Computed values

At the r2SCAN+rVV10 level, an N atom (bonded to 3 H, and to Hf of the surface; donating an H bond to O) of intact adsorbed NH3 on bare monoclinic HfO2(001) (coverage 0.95 per nm²) (remark: the surface is metastable, as it has a lower form) shows a bond length N-H of 1.02 Å, a bond length N-Hf (to the surface) of 2.35 Å, a hydrogen-bond length from H to its acceptor (donated to O) of 2.12 Å and a height above the adsorbate-free surface's top heavy atom of 1.1 Å.